DFT results

AlHMe2 adsorbed on TiN(111), with a full layer of NH in the places of the next N, molecularly adsorbed at 1.08 per nm² by r²SCAN+rVV10 (remark: an idealized termination; at best metastable, as a reacted form is lower in r2SCAN+rVV10) -> shortest bond from adsorbate Al to surface N 2.01 Å, largest Al-C bond length change upon adsorption 0.049 Å, largest Al-H bond length change upon adsorption 0.041 Å